Crystal & Theory & Remark & Result \\
\hline
isolated Cu adatom at an Mg-alloyed A-type step edge on Cu(111) (Mg in alternate edge sites) & transition-state theory on PBEsol with r²SCAN+rVV10's prefactor & the same calculation in r2SCAN+rVV10 missed its lab check on barriers; the adatom is metastable, as it's lower once it enters or rearranges the surface; the added element's arrangement is assumed; only a scale, as the barrier is under 3 kT & hop frequency per pathway on the terrace at 100 °C 1.7e+11 s⁻¹; hop frequency per pathway on the terrace at 250 °C 3.4e+11 s⁻¹; hop frequency per pathway on the terrace at 400 °C 5e+11 s⁻¹ \\
lone rhodium adatom at a B step on Rh(111) whose edge has magnesium in every second site & transition-state theory on PBEsol & the same calculation in r2SCAN+rVV10 missed its lab check on barriers; the adatom is metastable, as it's lower once it enters or rearranges the surface; the added element's arrangement is assumed & hop frequency per pathway on the terrace at 25 °C 1.2e+08 s⁻¹; hop frequency per pathway on the terrace at 100 °C 8.4e+08 s⁻¹; hop frequency per pathway on the terrace at 250 °C 7.9e+09 s⁻¹; hop frequency per pathway on the terrace at 400 °C 2.8e+10 s⁻¹ \\
single Al adatom at a close-packed step of Mo(110) & transition-state theory on PBEsol with r²SCAN+rVV10's prefactor & the same calculation in r2SCAN+rVV10 missed its lab check on barriers & hop frequency per pathway on the terrace at 25 °C 33000 s⁻¹; hop frequency per pathway on the terrace at 100 °C 1.4e+06 s⁻¹; hop frequency per pathway on the terrace at 250 °C 1e+08 s⁻¹; hop frequency per pathway on the terrace at 400 °C 1.1e+09 s⁻¹ \\